DFT results

With hybrid DFT (HSE06), we obtain for neutral $\mathrm{Cu_{Sn}}$ in Sr$_2$Cu$_4$SnGe$_3$ (P-4m2) (40-atom cell) a mean density of states in a window of roughly ±0.4 eV centred on E$_F$ of 0.344 states/eV per atom.
Calculations on neutral $\mathrm{Nb_{i}}$ in TaNb$_2$MoS$_8$ (P-6m2) (48-atom cell) with r2SCAN+D3(BJ) (remark: doubtful) yield a mean density of states in a window of roughly ±0.4 eV centred on E$_F$ of 0.264 states/eV per atom, a spin polarization near E$_F$ of -17.50 % and a M$_{tot}$ per cell of 3.397 μB.
With GFN1-xTB (tight binding), we obtain for a neutral C vacancy in Si3C (Cmcm) (32-atom cell) a mean density of states in a window of roughly ±0.4 eV centred on E$_F$ of 0.159 states/eV per atom.
Calculations on $\mathrm{Zn_{Ni}}$ in Ni$_4$Si (I4/m) (6.25% Zn) with HSE12s yield a mean density of states in a window of roughly ±0.4 eV centred on E$_F$ of 0.507 states/eV per atom.